gaseous NI, name: nitrogen monoiodide by ωB97X-D3(BJ) → N Hirshfeld charge -0.14 e, I Hirshfeld charge 0.14 e, net Hirshfeld spin population at the N site 1.64, net Hirshfeld spin population at the I site 0.36
F-terminated m-HfO₂(1̄11) (18.3 F nm⁻²), reaction HfCl* + F* + HCl(g) → HfCl2* + HF(g) at a top Hf atom (originally bonded to already come out onto the surface, 6.3 Å from its site, and has 6 F), 1.31 nm² supercell with the surface rebuilt by ωB97M-V//r2SCAN+rVV10 (remark: not checked against measurements; the surface has many rebuilt forms, and lower ones may exist; the surface is metastable, as it has a lower form) → reaction energy of ligand uptake 0.23 eV
W4 cluster on a (101)-oriented α-cristobalite SiO₂ substrate with an areal density of 4.9 Si-CH₃/nm², non-reacted adsorption configuration by r2SCAN+rVV10 (remark: this method missed its lab check; a lower flat form between the capping groups may have been missed; the flat form isn't level) → energy of the heaped or upright form less the flat-lying form -0.76 eV
a single Au adatom on monolayer WSe2 by HSE06+D3(BJ)//r2SCAN+rVV10 (remark: the same calculation in r2SCAN+rVV10 missed its lab check on metal adatoms) → adatom adsorption energy, E_ads = E(slab+atom) − E(slab) − E(atom) -0.938 eV
amorphous indium gallium zinc oxide with an atomic ratio of In:Ga:Zn = 3:1:2, In atom (bonded to 5 O at 2.02 to 2.31 Å), melt-quench model no. 3, without defects by r2SCAN with semicore states (remark: such values missed their lab check, which had only other elements; a learned potential made the glass) → C_Q (e²qQ/h) of ¹¹⁵In -125 MHz
TiSi in Pnma, free-standing 1.09 nm thick (010) film, 6 atomic layers, 300 K, current along [001], by projection on atomic spheres by r2SCAN meta-GGA → fraction of the ballistic conductance carried by layer 1 from the top (Ti/Si) 27.4 %, fraction of the ballistic conductance carried by layer 2 from the top (Ti/Si) 11.3 %, fraction of the ballistic conductance carried by layer 3 from the top (Ti/Si) 11.4 %
near-interface regular oxygen atom, a-Al₂O₃ on a-InGaZnO₄, 6.6 Å into the amorphous InGaZnO4 from interface 2, total charge +1, reaction: O-H → H on another O, sought towards the channel's middle by r2SCAN + harmonic transition-state theory (remark: one path at one site in one model; may include a change elsewhere in the stack; the products have a lower arrangement; only H's modes are counted; no tunnelling; not checked against measurements) → kinetic isotope effect on the reverse rate constant, k_H/k_D, at 125 °C 2.9, kinetic isotope effect on the reverse rate constant, k_H/k_D, at 400 °C 2.0
ligand-exchange pathway from SiH₂I₂ + Al(CH₃)₃ to SiH₂ICH₃ + Al(CH₃)₂I in the gas phase by transition-state theory with Eckart tunneling on ωB97M-V//ωB97X-D3(BJ) (remark: not checked against measurements) → base-10 logarithm of the limiting high-pressure rate constant k_∞ in cm³ molecule⁻¹ s⁻¹ at 100 °C -25.8, base-10 logarithm of the limiting high-pressure rate constant k_∞ in cm³ molecule⁻¹ s⁻¹ at 200 °C -23.5, base-10 logarithm of the limiting high-pressure rate constant k_∞ in cm³ molecule⁻¹ s⁻¹ at 300 °C -22.0, base-10 logarithm of the limiting high-pressure rate constant k_∞ in cm³ molecule⁻¹ s⁻¹ at 400 °C -20.9
Hf(OMe)4 adsorbed on Si(100)-(2×1), with one OH and one H on each dimer, and every OH on the same side of the row, intact molecule, surface coverage 0.85 nm^-2 by ωB97M-V//r2SCAN+rVV10 (remark: not checked against measurements; counts from the monomer, though the vapour can be largely dimers) → ΔE_ads (negative means binding) -1.27 eV
cubic Al in Fm3̄m, #225, freestanding [100]-oriented nanowire, 2.11 nm in diameter,, 88 atoms per unit cell by RPBE on rescaled r2SCAN geometries (remark: this method missed its lab check on elements' work functions) → WF 4.15 eV
face-centered cubic Ir, Va_Ir-mediated Ge_Ir diffusion, path: the lowest for long-range travel by DFT (PBEsol) (remark: this method missed its lab check) → lowest principal component of the activation elastic dipole tensor, transition state minus the orientation average of the ground state (positive if the crystal expands) 0.5 eV, ΔP_2 (ΔP_1 ≤ ΔP_2 ≤ ΔP_3), principal values of the saddle-point elastic dipole minus the orientation-averaged ground-state dipole, positive = expansive 2.4 eV, largest principal value of the saddle-point elastic dipole tensor relative to the orientationally averaged ground-state dipole tensor (positive for lattice expansion) 15.4 eV
elementary step CH₃CH(CH₃)NCCHNC(CH)CH₃* → CH₃CH(CH₃)NCCHNC(C)CH₃* + H* at the Al/Co-terminated (110) surface of CoAl by rev-vdW-DF2 → length of the breaking C-H bond in the transition state 1.54 Å, abs(ν_imag) at the TS, rigid slab 702 1/cm, net Bader charge of the adsorbate at the transition state -2.57 e, ΔZPE‡ (forward) -0.15 eV
the gas-phase dissociative ionization e⁻ + TiCl2Br2 → TiClBr2 + Cl⁺ + 2 e⁻ by PBE0-D3(BJ)//ωB97X-D3(BJ) (remark: not checked against measurements) → thermochemical threshold at 0 K 16.77 eV
InGaZnO₄ in a low-density amorphous state at 4.75 g/cm³, In atom (bonded to 5 O at 2.04 to 2.34 Å), melt-quench model no. 6, without defects by HSE06 on r2SCAN geometries (remark: such values missed their lab check, which had only other elements; a learned potential made the glass; the sign means little, as η is near 1) → C_Q (e²qQ/h) of ¹¹⁵In -214 MHz
one Ir interstitial in FSG (SiOF) with 7% F, charge +3 e, most stable site in each amorphous cell, cell-averaged by r2SCAN meta-GGA (remark: the glass is a bond-switching model) → electrons lost by Ir according to Bader charge analysis 1.50 e, net spin magnetization 0 Bohr magnetons
Mo/Cu(100) (single adatom, 1.5% biaxial compression) by transition-state theory on RPBE with r2SCAN+rVV10's prefactor (remark: not checked against measurements) → hopping rate per path in the easiest direction at 25 °C 210000 s⁻¹, hopping rate per path in the easiest direction at 100 °C 5.7e+06 s⁻¹, hopping rate per path in the easiest direction at 250 °C 2.4e+08 s⁻¹, hopping rate per path in the easiest direction at 400 °C 1.9e+09 s⁻¹